Crystal & Symmetry & System & Theory & Remark & Result \\
\hline
a-Si$_{3}$N$_{4}$ surface bearing 4.3 NH$_{2}$ groups and 4.3 NH groups per nm² & - & Mo(CO)6 adsorbed on a full inhibitor layer of CF3COOH (bound by CF3COOH + NH2* → C2O2F3* + NH3; 3.4 per nm²), supercell area 1.16 nm², p$_{gas}$ = 10 Pa & transition-state theory on rev-vdW-DF2//r2SCAN+rVV10 & not checked against measurements; one patch of a glass that a learned potential made; the slab has a lower form; with estimated vibrations & common logarithm of the fraction of sites occupied by the intact molecule at equilibrium at 250 °C, disregarding reactions -9.5 \\
polar dissociation of an isolated NBr$_{3}$ molecule to NBr$_{2}$⁺ and Br⁻ by electron impact & - & - & CCSD(T)//ωB97X-D3(BJ) & not checked against measurements & thermochemical threshold at 0 K 7.44 eV \\
Si-doped monoclinic ZrO$_{2}$ (P21/c) with 12.5% of the cations substituted and the dopants clustered on neighboring sites & - & unstrained Zr$_{28}$Si$_{4}$O$_{64}$ supercell & r2SCAN+rVV10 & the monoclinic phase is strongly distorted & average Born effective charge of Si 4.02 e; average Born effective charge of Zr 5.21 e; average Born effective charge of O -2.53 e \\
ferroelectric orthorhombic HfO$_{2}$ & - & Mg–C defect pair (Mg$_{Hf}$–C$_{O}$), energetically preferred configuration in each charge state & DD-r2SCAN & not checked against measurements & ΔV$_{rel}$ (q = +2, E$_{F}$ = E$_{V}$) 3.8 Å³; defect relaxation volume in charge state +2 at E$_{F}$ = E$_{CBM}$ 7.4 Å³; sensitivity of the defect formation energy to biaxial tensile strain in the (001) plane, charge state +2, electron chemical potential at the VBM -60 meV/%; strain derivative of the defect formation energy under uniaxial tension along [100], charge state +2, Fermi level at the VBM -24 meV/% \\
reaction MoO$_{2}$I$_{2}$* + Zn* → MoO$_{2}$I* + ZnI* on the Mo(110) surface & - & - & harmonic transition-state theory on RPBE//rev-vdW-DF2 & a bond is so stretched that an adsorbate may be little more than its pieces; the barrier may be too low, as DFT didn't follow the whole path & log10 of the reverse rate constant in s⁻¹ at 300 °C, per site at unit coverages 4.7 \\
amorphous SiO2 with 4.1 OH per nm² & - & band of the symmetric C-H stretch of CH2 bonded to C and Si (one mode per cell) at the reacting site after the step O-H* + Si(nPr)(OMe)3 → O-Si(nPr)(OMe)2* + MeOH, 1.5 nm² cell & DFT (PBEsol) & not checked against measurements; one small patch, and a learned potential made the glass; the product may have lower forms; rough, from few k-points & infrared band strength per cell, summed over the two in-plane axes 7.5 km/mol \\
InAs:Ge (F-43m, N_Ge = 5.6×10²⁰ cm⁻³, 3.12% of In sites) & - & periodically arranged neutral impurities, cell dimensions from r2SCAN+rVV10 for the undoped crystal, no spin-orbit interaction & r2SCAN meta-GGA & the same calculation in HSE06 missed its lab check & computed doping-induced change in the separation of the host-like conduction and valence band edges -0.131 eV \\
InAs & - & In vacancy, q = -3 & DFT (PBEsol) & from a small supercell, whose images affect the defect strongly; a lower structure may have been missed; this charge state may not be the stable one & distance of the 4 nearest-neighbour As atoms from the vacant lattice site 2.22 Å \\
amorphous multicomponent oxide with In, Ga and Zn cations in a mole ratio of 4:1:1 & - & O atom (neighbours In at 2.12 Å (which has 5 O), In at 2.13 Å (5 O), In at 2.23 Å (6 O), In at 2.62 Å (6 O); 3.22 Å from the defect) at an O vacancy (charge +1; the missing O was bonded to 4 In; nearest metals In at 2.2 Å, In at 2.2 Å, In at 2.3 Å, In at 2.7 Å and In at 3.8 Å) & r2SCAN meta-GGA & a learned potential made the glass; it may ionize in a larger cell; this form is never the stable one in HSE06 & l = 0 component of the spin population in the atom's PAW augmentation sphere 0.006 electrons; p component of the local spin magnetization in the PAW sphere 0.033 electrons \\
4H-SiC & P6$_{3}$mc & Zn on the Si site, 4H polytype, charge -1, spin 1/2, on the hexagonal site of Si, about Cs symmetry, nucleus: Zn with 4 C at 2.00 to 2.17 Å, part of the defect, 2.17 Å from the atom with the most spin & DD-PBE0 on HSE06 geometries & - & C$_{Q}$(⁶⁷Zn) 44.2 MHz; net unpaired spin inside the atomic Voronoi polyhedron 0.077 electrons \\
the gas-phase dissociative electron attachment e⁻ + Sn(CH2Ph)Cl3 → SnCl3 + CH2Ph⁻ & - & - & ωB97M-V//ωB97X-D3(BJ) & not checked against measurements & thermochemical threshold at 0 K 1.55 eV \\
Hf vacancy on Si-terminated C49 HfSi2(021) & - & without surface reconstruction & r2SCAN + transition-state theory with r2SCAN vibrations & this method missed its lab check on pure metals' adatoms; its lowest form is Si vacancy plus Hf vacancy plus Si adatom; a lower path may exist; a lower form of the defect may exist; another, rearranged cut of this plane is lower; this ideal face wouldn't be stable in equilibrium & log10 D$_{defect}$ (cm²/s) at 300 °C, ⊥ [100] -30.6; log10 of the surface mass-transport diffusivity δD (cm³/s) at 100 °C across [100], stoichiometric crystal -67.9; log10 of the surface mass-transport diffusivity δD (cm³/s) at 300 °C across [100], stoichiometric crystal -46.8; log10 of the surface mass-transport diffusivity δD (cm³/s) at 400 °C across [100], stoichiometric crystal -41.0 \\